C4H5N3O5 (#2) was studied in r2SCAN+rVV10, where its electron occupation of the 2p subshell per nitrogen atom equals 3.0 and its barycentre of the filled part of the N 2p band referenced to the valence band edge Ev equals -5.31 eV. Within r2SCAN meta-GGA, FeRhPd2Pt2 (Pmc21) is found to have an electron occupation of the 3d subshell per iron atom of 6.4, a normalized first moment of the occupied Fe 3d projected density of states about EF of -3.96 eV, an electron occupation of the 4d subshell per rhodium atom of 8.3, a normalized first moment of the occupied Rh 4d projected density of states about EF of -2.72 eV, an electron occupation of the 4d subshell per palladium atom of 9.3 and a normalized first moment of the occupied Pd 4d projected density of states about EF of -2.91 eV. Within r2SCAN meta-GGA, Pd2Au3Bi2 (P-1) is found to have an electron occupation of the 6p subshell per bismuth atom of 3.1 and a normalized first moment of the occupied Bi 6p projected density of states about EF of -3.66 eV. C14H16N6O2 (#9) was studied in r2SCAN+rVV10, where its electron occupation of the 2p subshell per carbon atom equals 2.7, its barycentre of the filled part of the C 2p band referenced to the valence band edge Ev equals -4.83 eV, its electron occupation of the 1s subshell per hydrogen atom equals 0.6, its barycentre of the filled part of the H 1s band referenced to the valence band edge Ev equals -5.38 eV, its electron occupation of the 2p subshell per oxygen atom equals 4.5 and its barycentre of the filled part of the O 2p band referenced to the valence band edge Ev equals -3.98 eV. 1T-TiTe2 (#164) was studied in r2SCAN+rVV10, where its electron occupation of the 3d subshell per titanium atom equals 2.8, its normalized first moment of the occupied Ti 3d projected density of states about EF equals -2.39 eV, its electron occupation of the 5s subshell per tellurium atom equals 1.8, its normalized first moment of the occupied Te 5s projected density of states about EF equals -11.24 eV, its electron occupation of the 5p subshell per tellurium atom equals 4.4 and its normalized first moment of the occupied Te 5p projected density of states about EF equals -2.85 eV. Within r2SCAN meta-GGA, Hf6Fe5Cu (Immm) is found to have an electron occupation of the 5d subshell per hafnium atom of 3.2, a normalized first moment of the occupied Hf 5d projected density of states about EF of -2.35 eV, an electron occupation of the 3d subshell per iron atom of 6.9, a normalized first moment of the occupied Fe 3d projected density of states about EF of -1.62 eV, an electron occupation of the 3d subshell per copper atom of 9.6 and a normalized first moment of the occupied Cu 3d projected density of states about EF of -3.67 eV. Within r2SCAN+rVV10, CsYbAlSe3 (#63) is found to have an electron occupation of the 5p subshell per cesium atom of 6.0, a normalized first moment of the occupied Cs 5p projected density of states about EF of -10.37 eV, an electron occupation of the 5d subshell per ytterbium atom of 1.6, an electron occupation of the 4f subshell per ytterbium atom of 13.7, a normalized first moment of the occupied Yb 4f projected density of states about EF of -0.16 eV and an electron occupation of the 3p subshell per aluminum atom of 1.7. Within r2SCAN meta-GGA, LaPdGa11 (C2/m) is found to have an electron occupation of the 5d subshell per lanthanum atom of 2.1, a normalized first moment of the occupied La 5d projected density of states about EF of -2.69 eV, an electron occupation of the 4f subshell per lanthanum atom of 0.2, a normalized first moment of the occupied La 4f projected density of states about EF of -1.16 eV, an electron occupation of the 4d subshell per palladium atom of 9.2 and a normalized first moment of the occupied Pd 4d projected density of states about EF of -4.01 eV.